transition-state theory on rev-vdW-DF2//r2SCAN+rVV10 gives the reaction O-[C6H15Si]* + HfCp(NMe2)3 → O-Hf(C5H5)(NMe2)2* + [C6H15Si]NMe2 (HfCp(NMe2)3 = (cyclopentadienyl)tris(dimethylamido)hafnium) at a full inhibitor layer of butyl(dimethylamino)dimethylsilane (bound by SiMe2(nBu)(NMe2) + H* → SiC6H15* + C2H7N; 2.1 per nm²) on a-SiO$_{2}$ with an OH site density of 4.1 sites/nm² (1.45 nm² cell, gas at 10 Pa) (remark: not checked against measurements; a higher saddle may lie on the way; a spectator ligand has slipped on or left its metal; from a constrained structure, not a true saddle; one patch of a glass that a learned potential made; the separated products may be too high; the slab has a lower form; with estimated vibrations) a log10 of the net rate per site in s⁻¹, ignoring competing reactions (150 °C) of -34.7, a log10 of the net rate per site in s⁻¹, ignoring competing reactions (250 °C) of -28.9 and a log10 of the net rate per site in s⁻¹, ignoring competing reactions (350 °C) of -25.0.
transition-state theory on r2SCAN+rVV10 predicts that the reaction C4H11N* → C4H8 + H2N* + H* at a full inhibitor layer of butylamine (bound by BuNH2 → C4H11N*; 1.7 per nm²) on amorphous Si3N4 with 4.3 NH2 and 4.3 NH per nm² (1.16 nm² cell) (remark: this method missed its lab check on layers' densities and losses; its edge-sharing tetrahedra may be unusually reactive; one patch of a glass that a learned potential made; other bonds change too; the initial surface has a lower form; the loss may only thin the layer; the slab has a lower form) has a log10 of the net rate per site in s⁻¹, ignoring competing reactions (150 °C) of -5.4, a log10 of the net rate per site in s⁻¹, ignoring competing reactions (250 °C) of -2.0, a log10 of the net rate per site in s⁻¹, ignoring competing reactions (350 °C) of 0.3 and a log10 of the net rate per site in s⁻¹, ignoring competing reactions (450 °C) of 2.0.